First-principles data

wurtzite GaN in P6₃mc, no. 186, nearest-neighbor Li_Ga–Ge_Ga pair, charge 0, spin 1/2, about Cs symmetry, nucleus: Ga with 4 N at 1.93 to 1.96 Å, 1.94 Å from the atom with the most spin, mean of 2 alike / r2SCAN on HSE06 geometries / CQ(⁶⁹Ga): 14.7 MHz / N↑ − N↓ in the atom's Voronoi cell: -0.007 electrons